First-principles data

We ran r2SCAN+rVV10 on the reaction Si-H + CH3OH → Si-OCH3 + H2 of one molecule with one Si-H bond in a-SiCN:H with 39 at.% H (modeled as Si36N22C28H54) (at one 1.49 Å bond picked as typical, with the attacked Si bonded to 2 H and 2 C, and the leaving H to 1 Si, in the product) (remark: the glass is a bond-switching model) and found that its Si···O separation of the attacked centre and the guest molecule's O is 1.66 Å.